Task: estimate the r2SCAN meta-GGA result for a substitutional F dopant in cubic diamond (carbon) (in its lowest form at each charge).
Answer: relaxation volume (charge 0) 7.0 Å³, slope of the formation energy with tensile biaxial strain in the (001) plane (charge 0) -353 meV/%, slope of the formation energy with tensile strain under uniaxial stress along [110] (charge 0, minimum over orientations) -203 meV/% and slope of the formation energy with tensile strain under uniaxial stress along [110] (charge 0, maximum over orientations) -145 meV/%

Task: estimate the rev-vdW-DF2//r²SCAN+rVV10 result for the reaction O(surface) + F2(g) → 2 F(surface) + 1/2 O2(g) on initially bare wurtzite ZnO(10-10) after substituting 2 F for each of 4.5 O per nm² (1.34 nm² cell) (remark: not checked against measurements).
Answer: mean reaction energy (from zero up to this coverage) -4.34 eV

Q: What does r²SCAN + Landauer transport give for interstitial H at the Σ3 (111)[1-10] symmetric tilt grain boundary in CsCl-type RuAl (1.62 solute atoms per nm²) (remark: this method missed its lab check on pure metals' clean boundaries; may not be converged)?
A: The specific resistance added to the clean boundary's is 0.060 fΩ m², the specific resistance is 1.56 fΩ m², the mean electron reflection probability is 68.4 % and the Landauer conductance per area is 0.4387 ×10¹⁵ S/m².

Q: What does LC-ωPBE-D3(BJ)/SMD//B3LYP-D4 give for the oxidation of the Si–Sn bond in the SiGeSn cluster model SiH3-SnH3 by H2O2 in aqueous solution (3 further explicit waters, etchant at 1 mol/L, an alternative to the lowest path found, multistep oxidation) (remark: this method missed its lab check)?
A: The Gibbs energy barrier at 25 °C (largest rise from the reactants or any minimum reached first) is 151.8 kJ/mol.

Q: What does optB86b-vdW give for PtSe2 on SnS2 (antiparallel heterobilayer, AbC AcB stacking) (sites lettered from the bottom, anions in capitals, strained to a common lattice) (remark: not checked against measurements)?
A: The electrostatic potential step (vacuum above minus below) is 121.2 mV, the interlayer shear mode of rigid layers is 17.8 cm-1 and the interlayer breathing mode of rigid layers is 29.7 cm-1.

Q: What does PBEsol on r²SCAN geometries give for solute Cu atoms in divanadium nitride (V2N) (No. 162) (rich limits set by the pure elements or spontaneous vacancies, ignoring other compounds) (remark: the same calculation in r2SCAN missed its lab check)?
A: The equilibrium activation energy of diffusion by V vacancies, from its most stable site (V-rich) is 5.51 eV and the equilibrium activation energy of diffusion by V vacancies, from its most stable site (N-rich) is 3.83 eV.

Task: estimate the DFT (PBEsol) result for a Si-on-N substitution in rock salt zirconium mononitride (remark: not checked against measurements).
Answer: isotropic principal value of the elastic dipole (positive if it expands the crystal) 22.7 eV

Task: estimate the r²SCAN+rVV10 on rescaled rev-vdW-DF2 geometries result for the C_Rh substitutional defect 0.5 Å beneath the Si-terminated MnP-type RhSi(011) surface (axes b < a < c, C relaxes off the site) (remark: the same calculation in rev-vdW-DF2 missed its lab check on pure metals; reference state: a whole plane shifted sideways, so it may depend on the slab's size).
Answer: segregation energy (from the like site 3.3 Å deep, negative if this site is favored) -0.13 eV

Q: What does r2SCAN meta-GGA give for Mo2N (I41/amd) (remark: not checked against measurements)?
A: The bulk ballistic conductance per area at 300 K (along [1-1-1]) is 0.890 ×10¹⁵ S/m².

Q: What does PBEsol on r²SCAN geometries give for an Na atom occupying an W site in amorphous W4N (mean over sites) (remark: not checked against measurements; a learned potential made the glass; some hops differ from the host atom's; only 1 site gave a value; sites were chosen for an easy hop of the host's atom)?
A: The binding energy to a neighbouring W vacancy (positive if they attract) is 1.50 eV.

Task: estimate the ωB97M-V/SMD//B3LYP-D4 with 12 explicit outer waters result for aqueous [Ru(NH3)(OH)(H2O)4]²⁺ (octahedral, doublet).
Answer: total intrinsic atomic orbital charge on the outer waters 0.51 e

Q: What does r²SCAN with half a core hole give for an O atom (neighbours Zn at 1.96 Å (which has 4 O), In at 2.18 Å (6 O), In at 2.19 Å (6 O), In at 2.20 Å (6 O)) in amorphous oxide with a metal composition of In:Ga:Zn = 5:1:3 (defect-free, quenched sample 1, 1 eV broadening, energy scale calibrated to ZnO's measured peak) (remark: such values missed their lab check; a learned potential made the glass)?
A: The onset of the O K-edge absorption (where the cross-section reaches 0.25 Mb) is 531.44 eV, the centroid of the O K-edge absorption (over 528 to 548 eV) is 538.76 eV, the peak energy of the O K-edge absorption (1st of 4 peaks) is 533.5 eV, the peak energy of the O K-edge absorption (2nd of 4 peaks) is 535.4 eV, the peak energy of the O K-edge absorption (3rd of 4 peaks) is 537.8 eV and the peak energy of the O K-edge absorption (4th of 4 peaks) is 541.3 eV.